formula, system, functional, remark, "log10 θeq of the intact molecule at 250 °C, neglecting reactions"
"amorphous HfO2 with 6.7 OH per nm², carrying the product of Ru(tmm)(CO)3 → Ru(tmm)(CO)2* + CO", "H2 adsorbed, 1.19 nm² supercell, gas pressure 10 Pa", transition-state theory on r²SCAN+rVV10, not checked against measurements; one patch of a glass that a learned potential made, -7.4